DFT results

* dimer-reconstructed Si(100)-(2×1) surface with each dimer atom capped by one F, etch step (*Si)2(*SiF)GeF + HF(g) → (*Si)2GeF2 + *SiHF (HF breaking the Ge-Si dimer bond; Ge in place of the reacting Si atom), A = 1.18 nm² per surface cell: rev-vdW-DF2//r2SCAN+rVV10 (remark: r2SCAN+rVV10 missed its lab check on barriers) ΔE‡ relative to the adsorbed state 1.47 eV, apparent activation barrier relative to the separated reactants 1.09 eV, reverse barrier 1.72 eV
* α-cristobalite SiO2(101) with 4.9 F per nm², ligand transfer F* + Hacac → acac* + HF, which hands acac to a top Si atom (originally bonded to 3 O and 1 F), 1.63 nm² cell: RPBE//r2SCAN+rVV10 (remark: r2SCAN+rVV10 missed its lab check on barriers) ΔE‡ relative to the adsorbed state 1.37 eV, apparent activation barrier relative to the separated reactants 1.58 eV, backward barrier from the adsorbed product state 0.51 eV